DFT-PBE run on W₃Mo₅N₈ (Cm), +1.5% [001] uniaxial strain, lateral dimensions fixed finished: electronic DOS in a window of about ±0.4 eV centered on the Fermi energy = 0.413 states/eV per atom, uniaxial tensile stress (negative in compression) = 10.33 GPa
rev-vdW-DF2 run on Ge₇SiC₈ (P3m1), biaxial ε∥ = -1.6%, (0001) plane finished: electronic DOS in a window of about ±0.4 eV centered on the Fermi energy = 0.168 states/eV per atom, ΔE vs. the undeformed cell = 7.486 meV atom⁻¹, mean in-plane normal stress in the tension-positive convention = -5.882 GPa
DFT-PBE run on AuFeOTe (Cmme) (remark: doubtful: the average over energy may be far from the value at the Fermi level itself, and can even change the other way) finished: electronic DOS in a window of about ±0.4 eV centered on the Fermi energy = 0.726 states/eV per atom
DFT-PBEsol run on Th₃Au₄ (R3̄) finished: electronic DOS in a window of about ±0.4 eV centered on the Fermi energy = 0.954 states/eV per atom
rev-vdW-DF2 run on NbReS₂Te₂ (Pmn2₁), biaxial ε∥ = +2.4%, (001) plane finished: electronic DOS in a window of about ±0.4 eV centered on the Fermi energy = 0.459 states/eV per atom, ΔE vs. the undeformed cell = 13.02 meV atom⁻¹, mean in-plane normal stress in the tension-positive convention = 3.627 GPa
SCAN run on Hf₃WO₈ (Cmmm), biaxial ε∥ = -1.5%, (001) plane (remark: doubtful) finished: electronic DOS in a window of about ±0.4 eV centered on the Fermi energy = 0.501 states/eV per atom
PBE+D3(BJ) run on Sn₄SSe₅Te₂ (P3m1), biaxial ε∥ = +2%, (0001) plane finished: electronic DOS in a window of about ±0.4 eV centered on the Fermi energy = 0.285 states/eV per atom, mean in-plane normal stress in the tension-positive convention = 1.500 GPa
DFT-PBEsol run on Nb₂W₂Se₅Te₃ (P3m1), biaxial ε∥ = -0.5%, (0001) plane (remark: doubtful) finished: electronic DOS in a window of about ±0.4 eV centered on the Fermi energy = 0.425 states/eV per atom
DFT-PBEsol run on InGaSbAs (Cm) finished: electronic DOS in a window of about ±0.4 eV centered on the Fermi energy = 0.085 states/eV per atom
SCAN run on PbSi₅Ge₄C₂ (Cm) finished: electronic DOS in a window of about ±0.4 eV centered on the Fermi energy = 0.090 states/eV per atom
DFT-PBEsol run on SnPbGeSi (Pmm2), biaxial ε∥ = +3%, (001) plane finished: electronic DOS in a window of about ±0.4 eV centered on the Fermi energy = 0.120 states/eV per atom, ΔE vs. the undeformed cell = 11.74 meV atom⁻¹, mean in-plane normal stress in the tension-positive convention = 2.072 GPa
DFT-PBEsol run on TiCo₆Ge₆ (P6/mmm), biaxial ε∥ = +1%, (112̄0) plane finished: electronic DOS in a window of about ±0.4 eV centered on the Fermi energy = 0.822 states/eV per atom, ΔE vs. the undeformed cell = 3.037 meV atom⁻¹, mean in-plane normal stress in the tension-positive convention = 4.064 GPa
DFT-PBE run on CrAl₅ (P6₃22) finished: electronic DOS in a window of about ±0.4 eV centered on the Fermi energy = 0.316 states/eV per atom
DFT-PBE run on Co8SiGe3 (Imm2), at 16 GPa finished: electronic DOS in a window of about ±0.4 eV centered on the Fermi energy = 1.004 states/eV per atom
optB88-vdW run on GePtS₂Se₂ (P3m1) finished: electronic DOS in a window of about ±0.4 eV centered on the Fermi energy = 0.190 states/eV per atom
PBE+D4 run on Ga6N5P (P3m1) finished: electronic DOS in a window of about ±0.4 eV centered on the Fermi energy = 0.044 states/eV per atom
RPBE run on iron monoantimonide (Cmcm) finished: electronic DOS in a window of about ±0.4 eV centered on the Fermi energy = 0.822 states/eV per atom, largest on-site spin moment = 1.790 μ_B
rev-vdW-DF2 run on TiSSe (P-3m1) finished: electronic DOS in a window of about ±0.4 eV centered on the Fermi energy = 0.390 states/eV per atom, energy per atom referenced to the P6̄m2-ordered phase with 0% unlike pairs = 0.483 meV atom⁻¹
r2SCAN+D4 run on SrCa3Si8 (C222), -3.6% uniaxial strain along [010] finished: electronic DOS in a window of about ±0.4 eV centered on the Fermi energy = 0.279 states/eV per atom
DFT-PBEsol run on CaHfCu10 (P6/mmm) finished: electronic DOS in a window of about ±0.4 eV centered on the Fermi energy = 0.508 states/eV per atom
DFT (LDA) run on In3Au5O4 (C2/m) finished: electronic DOS in a window of about ±0.4 eV centered on the Fermi energy = 0.179 states/eV per atom
DFT-r2SCAN run on IrCu₃Al₈ (C222), biaxial ε∥ = -3%, (010) plane finished: electronic DOS in a window of about ±0.4 eV centered on the Fermi energy = 0.321 states/eV per atom, mean in-plane normal stress in the tension-positive convention = -8.057 GPa
revTPSS run on Pd₈Ge₃Si (Pmm2) finished: electronic DOS in a window of about ±0.4 eV centered on the Fermi energy = 0.443 states/eV per atom
rev-vdW-DF2 run on Si₆Ge₅Sn (P3m1), under uniaxial strain of +2% in the [0001] direction finished: electronic DOS in a window of about ±0.4 eV centered on the Fermi energy = 0.080 states/eV per atom
PBEsol+D3 run on Ba₃SrSi₈ (Cmmm) finished: electronic DOS in a window of about ±0.4 eV centered on the Fermi energy = 0.501 states/eV per atom
revPBE run on MnCo₂NiAl₄ (Cmmm), Cmmm atomic arrangement with 71% mixed pairs finished: electronic DOS in a window of about ±0.4 eV centered on the Fermi energy = 0.538 states/eV per atom, spin polarization ratio near the Fermi energy = -23.41 %, largest on-site spin moment = 1.365 μ_B
r2SCAN+D3(BJ) run on Y₂Bi₂SbCl (P3m1) finished: electronic DOS in a window of about ±0.4 eV centered on the Fermi energy = 0.670 states/eV per atom
r2SCAN+D3(BJ) run on klockmannite copper(II) selenide finished: electronic DOS in a window of about ±0.4 eV centered on the Fermi energy = 0.348 states/eV per atom
DFT-PBE run on TaWMo₂Ge₄Si₄ (Imm2) finished: electronic DOS in a window of about ±0.4 eV centered on the Fermi energy = 0.296 states/eV per atom
DFT-PBE run on Mn4Ni3Pd (Im-3m), +3% biaxial strain in the (111) plane finished: electronic DOS in a window of about ±0.4 eV centered on the Fermi energy = 0.771 states/eV per atom, largest on-site spin moment = 3.363 μ_B
DFT (LDA) run on NbWMo₂S₈ (P3m1), biaxial ε∥ = +2%, (0001) plane (remark: doubtful) finished: electronic DOS in a window of about ±0.4 eV centered on the Fermi energy = 0.192 states/eV per atom
DFT-PBEsol run on SrEu (Cmmm) finished: electronic DOS in a window of about ±0.4 eV centered on the Fermi energy = 2.192 states/eV per atom, Voigt–Reuss–Hill shear modulus = 8.44 GPa, Young's modulus (Voigt–Reuss–Hill average) = 21.05 GPa, largest on-site spin moment = 7.114 μ_B